| Formula | Symmetry | System | Theory | Remark | Result |
|---|---|---|---|---|---|
| cubic silicon | Fd$\bar{3}$m | under uniaxial tension along [110], all other stress components relaxed | DFT-r2SCAN | - | lateral strain in the [001] direction at 1% elongation -0.4 %; lateral strain in the [001] direction at 2.5% elongation -0.9 %; lateral strain in the [001] direction at 5% elongation -1.8 %; lateral strain in the [001] direction at 7.5% elongation -2.7 %; lateral strain in the [001] direction at 10% elongation -3.7 %; lateral strain in the [001] direction at 12.5% elongation -4.9 % |
| cubic iridium | Fm$\bar{3}$m | under uniaxial tension along [110], all other stress components relaxed | DFT-r2SCAN | - | lateral strain in the [001] direction at 1% elongation -0.4 %; lateral strain in the [001] direction at 2.5% elongation -0.9 %; lateral strain in the [001] direction at 5% elongation -1.7 %; lateral strain in the [001] direction at 7.5% elongation -2.7 % |
| gallium arsenide | F$\bar{4}$3m | ordered alloy with antimony at a site fraction x = 1/4 on the arsenic sublattice, neutral Ga$_{4}$As$_{3}$Sb supercell, space group P$\bar{4}$3m, uniaxial tension along [111], all other stress components relaxed | DFT-r2SCAN | - | lateral strain in the [1$\bar{1}$0] direction at 1% elongation -0.2 %; lateral strain in the [1$\bar{1}$0] direction at 2.5% elongation -0.4 %; lateral strain in the [1$\bar{1}$0] direction at 5% elongation -0.7 %; lateral strain in the [1$\bar{1}$0] direction at 7.5% elongation -1.0 %; lateral strain in the [1$\bar{1}$0] direction at 10% elongation -1.2 %; lateral strain in the [1$\bar{1}$0] direction at 12.5% elongation -1.4 % |
| cubic cobalt disilicide | Fm$\bar{3}$m | CaF2-type, tensile loading along [100] at a fixed hydrostatic tensile stress of 2 GPa, remaining stresses relaxed, σ and ε referenced to the hydrostatic state | DFT-r2SCAN | run without spin, though a magnetic state lies lower at the highest stress | lateral strain in the [010] direction at 1% elongation -0.4 %; lateral strain in the [010] direction at 2.5% elongation -0.9 %; lateral strain in the [010] direction at 5% elongation -1.8 %; lateral strain in the [010] direction at 7.5% elongation -2.6 %; lateral strain in the [010] direction at 10% elongation -3.4 %; lateral strain in the [010] direction at 12.5% elongation -4.2 % |